DFT results

| compound | space group | system | method | computed E_gap [eV] | experiment |
|---|---|---|---|---|---|
| InAl₃P₂As₂ | Cmm2, no. 35 | - | DFT (LDA) | 1.27 | - |
| graphite (C) | P6₃/mmc, no. 194 | [112̄0]–[0001] shear strain: +4.5% | DFT (LDA) | 0.00 | unstrained C (graphite, P63/mmc): band gap 0.0 eV (0 K) |
| TiIrSi | Pnma, no. 62 | 15 GPa | DFT (LDA) | 0.00 | - |
| TlGa₂ | I4/mmm, no. 139 | - | OFR2 | 0.00 | - |
| 1T-HfS₂ | - | - | DFT-HSE06 | 1.84 | band gap 1.96 eV (n-type) |
| In₅AlP₅As | P3m1, no. 156 | - | evGW0@PBEsol | 1.08 | - |
| GeSb₆S₁₀ | R3̄m, no. 166 | biaxially strained by +3% in the (0001) plane | B3PW91 | 1.02 | - |
| Mg₃Cu₄Al | I4/mmm, no. 139 | - | SG4 | 0.00 | - |